Computed values

wülfingite (zinc(II) hydroxide); r2SCAN+D4; crystallographic density D_x: 3.20 g cm⁻³; E_compound − E_competing phases: 4 meV atom⁻¹; vs experiment: density = 3.03 g/cm³
Ir7Pt (Fm-3m); r2SCAN+rVV10; crystallographic density D_x: 22.52 g cm⁻³; E_compound − E_competing phases: 53 meV atom⁻¹; cohesive energy (E_coh): 7.36 eV/atom; density of states at the Fermi level: 0.99 per eV per atom
Mg2HgS3 (Fdd2, #43); r2SCAN+rVV10; crystallographic density D_x: 4.08 g cm⁻³; E_compound − E_competing phases: 56 meV atom⁻¹; cohesive energy (E_coh): 3.42 eV/atom
Tb2PbN (P63/mmc, #194); r2SCAN; crystallographic density D_x: 10.43 g cm⁻³; E_compound − E_competing phases: 41 meV atom⁻¹; density of states at the Fermi level: 0.30 per eV per atom
Ta5S2 (I4/mmm); rev-vdW-DF2; crystallographic density D_x: 13.60 g cm⁻³; E_compound − E_competing phases: 27 meV atom⁻¹; density of states at the Fermi level: 0.43 per eV per atom
LiCaUF8 (I-4, #82); r2SCAN+U; crystallographic density D_x: 4.86 g cm⁻³; E_compound − E_competing phases: 56 meV atom⁻¹
Hf2ReAg (P4/mmm, #123); r2SCAN+rVV10; crystallographic density D_x: 14.72 g cm⁻³; E_compound − E_competing phases: -2 meV atom⁻¹; cohesive energy (E_coh): 6.39 eV/atom; density of states at the Fermi level: 0.73 per eV per atom
PbY2Te4 (C2/m); r2SCAN+rVV10; crystallographic density D_x: 5.91 g cm⁻³; E_compound − E_competing phases: 41 meV atom⁻¹; cohesive energy (E_coh): 4.42 eV/atom
MnReF6 (R-3, #148); r2SCAN+U; crystallographic density D_x: 5.20 g cm⁻³; E_compound − E_competing phases: -51 meV atom⁻¹
MgZrAg (P4/nmm, #129); r2SCAN; crystallographic density D_x: 6.06 g cm⁻³; E_compound − E_competing phases: 4 meV atom⁻¹; cohesive energy (E_coh): 3.56 eV/atom; density of states at the Fermi level: 0.32 per eV per atom
CrCo3 (P-6m2, #187); OFR2; crystallographic density D_x: 9.11 g cm⁻³; density of states at the Fermi level: 1.11 per eV per atom
Ca3Ni6RuB2 (R-3m, #166); r2SCAN; crystallographic density D_x: 6.11 g cm⁻³; E_compound − E_competing phases: 42 meV atom⁻¹; cohesive energy (E_coh): 4.66 eV/atom; density of states at the Fermi level: 0.73 per eV per atom
Mg3HgTe4 (R3m); r2SCAN+rVV10; crystallographic density D_x: 4.81 g cm⁻³; E_compound − E_competing phases: 7 meV atom⁻¹; cohesive energy (E_coh): 2.82 eV/atom
BaCu3Sn4O12 (Im-3, #204); r2SCAN+U; crystallographic density D_x: 7.11 g cm⁻³; E_compound − E_competing phases: 38 meV atom⁻¹
Zn2CoTa2O8 (C2/c, #15); r2SCAN; crystallographic density D_x: 7.77 g cm⁻³; E_compound − E_competing phases: 17 meV atom⁻¹; cohesive energy (E_coh): 5.92 eV/atom
Sr3Os2O9 (R-3m); r2SCAN; crystallographic density D_x: 7.43 g cm⁻³; E_compound − E_competing phases: -1 meV atom⁻¹; cohesive energy (E_coh): 5.50 eV/atom; density of states at the Fermi level: 0.42 per eV per atom
Ho5Pt2Te2 (Cmcm); HSE06; crystallographic density D_x: 9.54 g cm⁻³; E_compound − E_competing phases: 125 meV atom⁻¹
Sr4SeS3 (C2/m); r2SCAN+rVV10; crystallographic density D_x: 3.90 g cm⁻³; E_compound − E_competing phases: 5 meV atom⁻¹; cohesive energy (E_coh): 4.92 eV/atom
Pr4SiSe3 (I4/mmm, #139); r2SCAN; crystallographic density D_x: 6.19 g cm⁻³; E_compound − E_competing phases: -4 meV atom⁻¹; density of states at the Fermi level: 0.36 per eV per atom
ordered K0.5Li1.5Te (C2/m, #12); r2SCAN; crystallographic density D_x: 3.14 g cm⁻³; E_compound − E_competing phases: 56 meV atom⁻¹; cohesive energy (E_coh): 2.86 eV/atom
Fe2Ga2Sb2O9 (Pbam, #55); r2SCAN+U; crystallographic density D_x: 5.35 g cm⁻³; E_compound − E_competing phases: 18 meV atom⁻¹
hexagonal beryllium nitride; rev-vdW-DF2; crystallographic density D_x: 2.67 g cm⁻³; E_compound − E_competing phases: 30 meV atom⁻¹; vs experiment: density = 2.71 g/cm³ (β, hexagonal, theoretical density)
ThIr2Si2 (P4/nmm, #129); r2SCAN; crystallographic density D_x: 12.89 g cm⁻³; E_compound − E_competing phases: -95 meV atom⁻¹; cohesive energy (E_coh): 7.07 eV/atom; density of states at the Fermi level: 0.53 per eV per atom
Ca2CuO3 (dicalcium cuprate) (Immm, #71); r2SCAN; crystallographic density D_x: 4.28 g cm⁻³; E_compound − E_competing phases: -7 meV atom⁻¹; cohesive energy (E_coh): 5.18 eV/atom; vs experiment: density = 4.28 g/cm³ (single crystal, directly measured density)